Computed values

Within LDA on r2SCAN+rVV10 geometries, an isolated slab with 8 metal-atom layers built from bulk ferroelectric Pca21 HfO2 in the (101) orientation (polar along c, each face carrying 1 H2O per 36 Å² cell, with 1 H⁺ fewer on the positive face and 1 more on the negative face) (remark: not checked against measurements; the bare film is only metastable) is found to have an energy change from the bare film (per cell, taking up H2O, negative if favorable) of -5.732 eV. Within r2SCAN with a full core hole, an O atom (neighbours In at 2.03 Å (which has 4 O), In at 2.04 Å (4 O), In at 2.12 Å (6 O); 1.82 Å from the defect) at an O vacancy (charge +2; the missing O was bonded to 3 In and 1 Ga; nearest metals In at 2.3 Å, Ga at 2.4 Å, In at 2.5 Å, In at 3.2 Å and Ga at 3.5 Å) in amorphous In-Ga oxide (In:Ga = 2:1) (remark: such values missed their lab check; a learned potential made the glass) is found to have a shift of the onset of the O K-edge absorption (relative to the same atom without the defect) of 0.31 eV and a shift of the centroid of the O K-edge absorption (relative to the same atom without the defect) of -0.10 eV. The Co_Hf defect in hafnium zirconate in Cmmm was studied in r2SCAN, where its unpaired electrons (charge +2) equals 3, its unpaired electrons (charge +1) equals 2, its unpaired electrons (charge 0) equals 1, its unpaired electrons (charge -2) equals 3, its unpaired electrons (charge -3) equals 2 and its local moment on the Co atom (charge +2, in its PAW sphere) equals 1.31 μB. Within LAK on r2SCAN geometries, an O atom (bonded to 3 In; 3.42 Å from the defect) at interstitial H (charge -1; as a hydroxyl; nearest metals Ga at 2.7 Å, Ga at 2.7 Å, In at 2.8 Å, In at 2.8 Å and Ga at 3.2 Å) in amorphous In-Ga oxide (In:Ga = 3:1) (remark: such values missed their lab check; a learned potential made the glass; metals trap two of the electrons, and in HSE06 such forms are almost never as stable as charge +1; includes a lasting rearrangement of the glass) is found to have a quadrupole coupling C_Q of ¹⁷O of 3.98 MHz. AlH3F* → AlH2F* + H* on the Al-terminated D0₂₃ ZrAl3(110) surface was studied in RPBE//rev-vdW-DF2 (remark: the saddle is mainly another motion than the bond's breaking), where its activation barrier from the adsorbed reactant equals 0.03 eV. one Ta atom adsorbed on 6% biaxially tensile-strained free-standing pristine monolayer 1H-WSe2 (landing site, 81 atoms in the sheet supercell) was studied in r2SCAN+rVV10 (remark: the spin state depends on the k-mesh), where its highest filled level relative to the vacuum (on the atom's side) equals -4.58 eV and its lowest empty level relative to the vacuum (on the atom's side) equals -4.42 eV. Within r2SCAN, an In atom (with a share of the trapped electrons; neighbours O at 2.12, 2.14, 2.15 and 2.22 Å; nearest metal In at 2.81 Å; 2.49 Å from the defect) at an O vacancy holding one H (charge -1; as H on metal; the missing O was bonded to 3 In and 1 Zn; nearest metals Zn at 2.1 Å, In at 2.3 Å, In at 2.5 Å, In at 2.5 Å and In at 2.8 Å) in a-InGaZnO4 (low density, 5.53 g/cc) (remark: a learned potential made the glass; it may ionize in a larger cell; metals trap two of the electrons, and in HSE06 such forms are almost never as stable as charge +1) is found to have a gain of s electrons in the atom's sphere (relative to the same atom without the defect) of 0.09. polar orthorhombic (Pca21) HfO2 with Y on 6.25% of the cation sites and compensating vacancies on 1.56% of the O sites ((001) film at -1% biaxial strain, one quasi-random Hf30Y2O63 cell, uniform polarization reversal with oxygen crossing the cation planes, through Pbcm) was studied in r2SCAN+rVV10 (remark: this method missed its lab check; real films switch at far lower fields), where its intrinsic coercive field from the path's steepest slope (forward) equals 19.2 MV/cm and its intrinsic coercive field from the path's steepest slope (backward) equals 18.8 MV/cm. Within PBEsol, wurtzite-structure GaN containing 16.7 at.% magnesium and 16.7 at.% titanium relative to total cations ((0001) film, +2% biaxial strain, Ga32Mg8Ti8N48 SQS cell, homogeneous polarization switching via the h-BN-like structure) (remark: not checked against measurements) is found to have a switching barrier of 250.0 meV per formula unit, an energy of the reversed state relative to the start, with the dopants left in place of 0.7 meV per formula unit and a spontaneous polarization (half the charge switched along c) of 118.6 μC/cm². the gas-phase abstraction Cu(P(CH3)3)(acac) + NH2 → Cu(CH3C(O)CHC(CH2)O)(P(CH3)3) + NH3 (acac: acetylacetonate) was studied in r2SCAN-D4//ωB97X-D3(BJ) (remark: the same calculation in ωB97M-V missed its lab check on transition metals' reaction enthalpies), where its reaction enthalpy at 298 K equals -58.6 kJ/mol. Within transition-state theory with Eckart tunneling on PBE0-D3(BJ)//ωB97X-D3(BJ), the gas-phase ligand exchange TiH(N(CH3)2)2Cl + SiH4 → TiH2(N(CH3)2)2 + SiH3Cl (remark: not checked against measurements; a lower saddle may exist; one step's saddle wasn't found in DFT) is found to have a log10 of the rate constant in cm³ molecule⁻¹ s⁻¹ (100 °C, high-pressure limit) of -29.5, a log10 of the rate constant in cm³ molecule⁻¹ s⁻¹ (200 °C, high-pressure limit) of -26.2, a log10 of the rate constant in cm³ molecule⁻¹ s⁻¹ (300 °C, high-pressure limit) of -24.1 and a log10 of the rate constant in cm³ molecule⁻¹ s⁻¹ (400 °C, high-pressure limit) of -22.6. Within r2SCAN-D4//ωB97X-D3(BJ), gaseous Mn(OH)(Me-amd) (name: (N,N'-dimethylacetamidinato)(hydroxo)manganese) (remark: not checked against measurements) is found to have a vertical ionization energy of 7.36 eV, an adiabatic ionization energy of 6.71 eV, an adiabatic electron affinity of 0.10 eV and an anion vertical detachment energy of 0.33 eV.